First-principles data

At the r²SCAN level, Ni$_2$ZnGe$_3$(111) surface (space group Pn$\bar{3}$m) (no spin) shows a work function of 4.6 eV.
According to r2SCAN+rVV10, CsScPt$_3$(0001) surface (space group P$\bar{3}$m1) has a work function of 1.8 eV.
At the r²SCAN level, Y$_5$Cu$_4$Sb$_3$(01$\bar{1}$2) surface (space group P$\bar{3}$m1) shows a work function of 3.8 eV.
According to r²SCAN, Ti$_3$Co$_2$Au$_2$(001) surface (space group I4/mmm) has a work function of 4.7 eV.
At the LDA level, ZrNi$_4$Sb$_2$(310) surface (space group P4$_2$/mnm) (no spin) shows a work function of 4.4 eV.
At the r²SCAN level, the (001) surface of NdNiGa (space group P4/nmm) (no spin) shows a work function of 2.4 eV.
According to r²SCAN, AgCo$_3$O$_6$(001) surface (space group Cmcm) has a work function of 4.6 eV.
According to PBEsol, the (31-2) surface of NaTi2Ta2N5 (space group C2/m) has a work function of 2.6 eV.
According to r²SCAN, ScTaFe$_2$(331) surface (space group Fm$\bar{3}$m) has a work function of 3.7 eV.
At the r²SCAN level, Pt$_2$GaSi(001) surface (space group P2$_1$/m) shows a work function of 4.2 eV.
According to r²SCAN, YNi$_2$Si$_2$(105) surface (space group I4/mmm) (no spin) has a work function of 3.9 eV.
According to r²SCAN, CrV$_2$O$_5$(011) surface (space group Cmcm) has a work function of 4.2 eV.
According to r2SCAN+rVV10, BiSb$_2$Te$_4$(0001) surface (space group R$\bar{3}$m) has a work function of 4.4 eV.
At the r²SCAN level, the (11-20) surface of La7Rh6 (space group P63/m) shows a work function of 2.5 eV.
At the PBEsol level, Ni$_2$PtGa$_3$(001) surface (space group Cmmm) (no spin) shows a work function of 4.5 eV.
According to r²SCAN, Pd$_{20}$In$_4$B$_3$(10$\bar{1}$0) surface (space group P$\bar{3}$m1) has a work function of 4.6 eV.